Calculated properties

[PBE] PdSe2 (Pa-3), Au substituting for Pd, 1 in 8: density of states within about 0.4 eV of the Fermi level = 0.570 states/eV per atom